{"formula": "(100) ScF3 at the fivefold site", "case": "reaction Sc* + F* + CH3SH(g) → Sc(SCH3)* + HF(g) at a top Sc atom (originally bonded to 5 F), 1.62 nm² cell", "xc": "HSE06-D3(BJ)//r2SCAN+rVV10", "remark": "not checked against measurements; includes a rearrangement of the surface", "ΔE_uptake of the ligand [eV]": 0.49}
{"formula": "gaseous SeCl(NiPr2)", "case": "name: chloro(diisopropylamido)selenium", "xc": "PBE0-D3(BJ)//ωB97X-D3(BJ)", "remark": "not checked against measurements; the ion is at best metastable", "first adiabatic ionization energy [eV]": 7.68}
{"formula": "Mo substituting for Si at the coincidence interface of C54 TiSi2(001) with Si-terminated 3C-SiC(111)", "case": "one solute atom per 0.59 nm², matched at 3:7 surface cells, rotated by 10.7°, SiC strained by 1.6% and 1%, with a the shortest axis and c the longest", "xc": "RPBE", "remark": "the same calculation in r2SCAN missed its lab check; an idealized interface, with no sites tried inside the SiC", "solute-induced change in the work of separation per solute atom in the Rice-Wang model, solute on the TiSi2 side after fracture (negative = embrittling) [eV]": 0.68}
{"formula": "O2 adsorbed on Rh(111) precovered with 3.0 PF3 per nm²", "case": "1.01 nm² cell", "xc": "RPBE//rev-vdW-DF2", "remark": "the same calculation in rev-vdW-DF2 missed its lab check on clean surfaces", "binding energy to the surface (negative if bound) [eV]": -0.83}
{"formula": "4H-SiC", "case": "C_Si-F_i associate, on the hexagonal site of Si, net spin 0 μB at charge +1 and 1 μB at charge 0", "xc": "HISS", "remark": "one charge is never the lowest (negative U); such values missed their lab check", "reorganization energy in charge state +1, from the optimized geometry of charge state 0 [eV]": 0.65, "dimensionless Huang–Rhys coupling constant S for the defect relaxing in charge state +1 from its charge 0 geometry": 13, "ħΩ (charge +1, +1/0 configuration coordinate) [meV]": 46, "reorganization energy in charge state 0, from the optimized geometry of charge state +1 [eV]": 0.82, "dimensionless Huang–Rhys coupling constant S for the defect relaxing in charge state 0 from its charge +1 geometry": 12, "ħΩ (charge 0, +1/0 configuration coordinate) [meV]": 65}
{"formula": "bare Pt(111)", "case": "recoil ejection of Pt from the surface, kick along the outward normal to the Pt atom, which has 9 Pt-Pt bonds to the surface and is outermost, 0.80 nm² cell at 0 K", "xc": "r2SCAN+rVV10 on r2SCAN geometries", "remark": "the same calculation in r2SCAN missed its lab check on differences between elements' cohesive energies; r2SCAN probably overstates the slab's magnetism", "neutral Pt removal energy at frozen geometry [eV]": 7.49}
{"formula": "NH2NH adsorbed on Mo(110) precovered with 1.1 C6H6 per nm²", "case": "1.75 nm² cell", "xc": "rev-vdW-DF2", "remark": "this method missed its lab check on clean surfaces", "ΔE_f [NH3(g)/H2(g) reference] [eV]": -0.28}
{"formula": "NbB2", "sg": "P6/mmm", "case": "Li migration by the vacancy mechanism, on Nb's site, paired with a vacancy of Nb", "xc": "r²SCAN", "remark": "this method missed its lab check; the ideal crystal is unstable in this method", "extrinsic diffusion activation energy (fixed vacancy concentration) [eV]": 5.87}